DFT results

V_O + SH complex near the a-SiO2/a-InGaZnO4 interface, 1.3 Å into the amorphous InGaZnO4 from interface 1 | TASK (remark: one site in one model; one charge is only metastable; the glass itself may hold the carrier; the passivant doesn't stay bonded at the defect; includes a wider rearrangement of the stack; the same calculation in HSE06 missed its lab check) | transition level above valence band of amorphous InGaZnO4 (+2/+1) -0.20 eV